Q: What does r2SCAN+rVV10 give for C12H16BrNO3 (P-1)?
A: The field gradient Vzz (N) is -8.00 ×10²¹ V/m², the field gradient's asymmetry (N) is 0.13, the quadrupole coupling size (N) is 3.95 MHz, the highest NQR line (N) is 3.10 MHz, the field gradient Vzz (Br) is 71.5 ×10²¹ V/m² and the field gradient's asymmetry (Br) is 0.02.

Task: estimate the r2SCAN+U+rVV10 result for NiKRbBr$_{4}$ (P2$_{1}$/m).
Answer: net moment 0.00 μB/atom

Task: estimate the DFT-r2SCAN result for GaAu$_{2}$Sc$_{3}$ (P4/mmm).
Answer: states at the Fermi level per eV per atom of its element (Sc 3d) 0.76, states at the Fermi level per eV per atom of its element (Au 5d) 0.093, states at the Fermi level per eV per atom of its element (Ga 4s) 0.026 and states at the Fermi level per eV per atom of its element (Ga 4p) 0.19

Q: What does r2SCAN+rVV10 give for PtCs$_{2}$Br$_{2}$Cl$_{4}$ (I4/mmm)?
A: The energy of formation is -1.47 eV/atom.

Task: estimate the DFT-r2SCAN result for In$_{2}$Ni$_{4}$N (I4/mmm).
Answer: mean Bader basin volume (Ni) 12.3 Å³, mean Bader basin volume (In) 18.6 Å³ and mean Bader basin volume (N) 7.6 Å³

Q: What does DFT-r2SCAN give for ZnWZr$_{2}$ (P4/mmm)?
A: The interband ε2 (3 eV) is 21 and the interband ε2 (5 eV) is 12.

Task: estimate the r2SCAN shifted to the HSE06 gap result for TlNbO(P2O7) (P21/c).
Answer: refractive index at long wavelengths 1.81, electronic permittivity 3.29, refractive index at 589 nm 1.85, birefringence at long wavelengths 0.074, birefringence at 589 nm 0.079 and Abbe number 29

Task: estimate the DFT-r2SCAN result for UCuNaS$_{3}$ (Cmcm).
Answer: volume 21.7 Å³/atom

Task: estimate the DFT-r2SCAN result for Cs2SF6 (P-3m1).
Answer: hole mass (in the ab plane) 10 m_e

Task: estimate the DFT-r2SCAN result for InSc$_{4}$C$_{2}$As (P$\bar{6}$m2).
Answer: energy of formation -0.83 eV/atom

Q: What does DFT-r2SCAN give for AlMg$_{4}$Sr (Pmma)?
A: The states at the Fermi level per eV per atom of its element (Sr 4d) is 0.71 and the states at the Fermi level per eV per atom of its element (Al 3p) is 0.33.

Task: estimate the r2SCAN+rVV10 shifted to the HSE06 gap result for C$_{15}$H$_{13}$Br$_{2}$MnN$_{3}$ (P$\bar{1}$).
Answer: refractive index at 589 nm (at 49° from c) 1.72, refractive index at 589 nm (at 48° from b) 1.85 and refractive index at 589 nm (at 55° from a) 2.02

Q: What does DFT-r2SCAN give for GaCo$_{4}$Ti (F$\bar{4}$3m)?
A: The permittivity at 633 nm (ε1) is -4.1 and the permittivity at 633 nm (ε2) is 28.

Q: What does DFT-r2SCAN give for La$_{2}$O$_{4}$ (Amm2)?
A: The elastic constant (C44) is 35.5 GPa, the elastic constant (C55) is 49.6 GPa and the elastic constant (C66) is 52.3 GPa.

Task: estimate the DFT-r2SCAN result for C15 Fe$_{2}$Np.
Answer: mean Bader basin volume (Np) 19.9 Å³ and mean Bader basin volume (Fe) 13.7 Å³

Q: What does r2SCAN+rVV10 give for NpNa$_{3}$Sb$_{2}$Se$_{6}$ (C2/m)?
A: The energy of formation is -1.06 eV/atom.

Task: estimate the r2SCAN+rVV10 result for IrTl$_{3}$Cl$_{6}$ (P2$_{1}$/c).
Answer: electrons per atom (filled shells, Tl 6s) 1.9, band centre from the valence band top (filled shells, Tl 6s) -3.97 eV, electrons per atom (filled shells, Tl 6p) 0.8, electrons per atom (filled shells, Ir 5d) 7.4, band centre from the valence band top (filled shells, Ir 5d) -2.30 eV and electrons per atom (filled shells, Cl 3p) 5.4

Q: What does DFT-r2SCAN give for MnPdAl2 (P4/mmm)?
A: The resistivity times mean free path along worst axis is 10.7 ×10⁻¹⁶ Ω m² and the spin polarisation of current is 40 %.

Task: estimate the r2SCAN+U result for MnCaO$_{2}$Cl (C2/m).
Answer: mean Bader basin volume (Ca) 12.8 Å³, mean Bader basin volume (Mn) 8.7 Å³, mean Bader basin volume (O) 14.2 Å³ and mean Bader basin volume (Cl) 31.0 Å³

Q: What does DFT-r2SCAN give for C11H7N5 (Cc)?
A: The r2SCAN gap without the coupling is 3.05 eV.

Q: What does r2SCAN+rVV10 give for Ba2HfTiSe6 (R-3m)?
A: The mean Bader charge (Ba) is 1.54 e, the mean Bader charge (Hf) is 2.05 e, the mean Bader charge (Ti) is 1.74 e and the mean Bader charge (Se) is -1.14 e.

Q: What does r2SCAN+SOC give for C$_{14}$H$_{9}$CuN$_{6}$S (P$\bar{1}$)?
A: The r2SCAN gap with the coupling is 0.67 eV.

Q: What does DFT-r2SCAN give for Mo$_{3}$VP$_{2}$ (Immm)?
A: The elastic constant (C44) is 88.8 GPa, the elastic constant (C55) is 139 GPa and the elastic constant (C66) is 140 GPa.

Q: What does r2SCAN+U+rVV10 shifted to the HSE06 gap give for CrSbBr$_{6}$ (C2)?
A: The calculated onset above band gap is 0.13 eV, the onset of direct absorption at 10 per μm is 3.34 eV, the direct absorption at 589 nm is 0.00 per μm and the efficiency of an ideal solar cell 0.5 μm thick by direct absorption is 8.3 %.

Task: estimate the r2SCAN shifted to the HSE06 gap result for ZnMg$_{6}$CaO$_{8}$ (P4/mmm).
Answer: refractive index at long wavelengths 1.76, electronic permittivity 3.11, refractive index at 589 nm 1.78, birefringence at long wavelengths 0.011, birefringence at 589 nm 0.012 and Abbe number 53

Q: What does DFT-r2SCAN give for In$_{3}$Mg$_{2}$Ca$_{3}$ (Immm)?
A: The states at the Fermi level per eV per atom of its element (Ca 3d) is 0.34, the states at the Fermi level per eV per atom of its element (In 5s) is 0.045 and the states at the Fermi level per eV per atom of its element (In 5p) is 0.45.

Task: estimate the DFT-r2SCAN result for Zn$_{2}$Sr$_{2}$GeSi (P$\bar{6}$m2).
Answer: reflectance (450 nm) 39 %, reflectance (550 nm) 52 %, reflectance (633 nm) 52 % and reflectance (650 nm) 52 %

Q: What does DFT-HSE06 give for VNbO$_{4}$ (C2/m)?
A: The sizes of the largest moments within atomic spheres (V) is 1.49 μB.

Q: What does DFT-r2SCAN give for In$_{2}$PdRhBa (P4/nmm)?
A: The colour CIELAB (L*) is 83, the colour CIELAB (a*) is -2, the colour CIELAB (b*) is 11 and the colour CIELAB (C*) is 11.

Task: estimate the DFT-r2SCAN result for Au$_{3}$K$_{3}$Cs$_{4}$O$_{2}$ (Immm).
Answer: energy above hull 47 meV/atom, cohesive energy 2.49 eV/atom, density 4.85 g/cm³ and formation energy with spin-orbit coupling -0.692 eV/atom

Task: estimate the DFT-r2SCAN result for ZnNi$_{3}$Ti$_{4}$ (R$\bar{3}$m).
Answer: electrons per atom (filled shells, Ti 3d) 3.0, band centre from the Fermi level (filled shells, Ti 3d) -1.97 eV, electrons per atom (filled shells, Ni 3d) 8.8, band centre from the Fermi level (filled shells, Ni 3d) -2.47 eV, electrons per atom (filled shells, Zn 3d) 9.9 and band centre from the Fermi level (filled shells, Zn 3d) -7.39 eV

Q: What does DFT-r2SCAN give for the 193Ir Mössbauer spectrum of Ir$_{3}$Ru$_{2}$Gd$_{2}$B$_{4}$ (Fmmm)?
A: The mean isomer shift against Ir metal is 0.87 mm/s.